According to PBEsol, an Al dopant on a Ga site in BiGa2Sr5 in No. 69 (substitution level 1/8) has a substitution energy of 0.57 eV.

At the PET-OMAD-S (machine-learned potential) level, a Ge dopant on a Si site (next to 5 Si, 4 Ta and 1 W) in WTaSi4 in No. 12 (substitution level 1/24) shows a substitution energy of 0.56 eV.

At the r2SCAN level, Lu substituting for Y in Y2Zn2In in P4/mbm (1 in 12) shows a substitution energy of 0.16 eV.

At the r²SCAN+SOC level, a F dopant on a Cl site in SnCs2Cl2At2 in No. 139 (substitution level 1/10) (remark: doubtful: it includes the strain energy of another functional's geometry) shows a substitution energy of -1.33 eV.

At the r2SCAN level, a La dopant on a Ba site in SrBa in No. 194 (substitution level 1/18) shows a substitution energy of 0.61 eV.

According to optB86b-vdW, Sn substituting for Si (site 2 of 3) in Y2RuIr3Si4 in P-4m2 (1 in 16) (remark: doubtful: it includes the strain energy of another functional's geometry) has a substitution energy of 1.52 eV.

According to SOGGA, an In dopant on a Ge site in Zn2ScGe in No. 123 (substitution level 1/8) (remark: doubtful: it includes the strain energy of another functional's geometry) has a substitution energy of 0.61 eV.

According to LDA, a Nb dopant on a Ta site (site 2 of 2) in MoWTa2O11 in No. 160 (substitution level 1/4) (remark: doubtful: it includes the strain energy of another functional's geometry) has a substitution energy of 1.26 eV.

According to SCAN+rVV10, a Sb dopant on a Sn site in Sn2Pd4ScY in No. 166 (substitution level 1/8) (remark: doubtful: it includes the strain energy of another functional's geometry) has a substitution energy of -0.03 eV.

According to PET-OMat-S (machine-learned potential), a Pb dopant on a Cd site in cadmium stannate (Cd2SnO4) in No. 55 (substitution level 1/8) has a substitution energy of 0.37 eV.

According to HSE06, an As dopant on a N site (site 1 of 2) in CoSb2-type iridium pernitride (substitution level 1/32) (remark: doubtful: it includes the strain energy of another functional's geometry) has a substitution energy of 2.02 eV.

According to HSE06, a Ge dopant on a P site (site 2 of 4) in AlIn5P4Sb2 in No. 1 (substitution level 1/8) has a substitution energy of 1.54 eV.